DFT results

At the HSE06 + SOC level, Sn2Sr5P6 (#55) shows a undoped conductivity over relaxation time (600 K) of 0.00032 ×10¹⁸ per Ω m s and a undoped conductivity over relaxation time (900 K) of 0.015 ×10¹⁸ per Ω m s.